Computed values

B on Al's site next to Ca on Al's site in wurtzite AlN (space group P63mc) (charge +1, spin 1, about C1 symmetry, nucleus: Al with 4 N at 1.86 to 1.91 Å, 4.52 Å from the atom with the most spin) was studied in PBEsol on HSE06 geometries, where its ²⁷Al C_Q equals 5.27 MHz and its spin density integrated over the atom's Voronoi cell equals -0.001 electrons.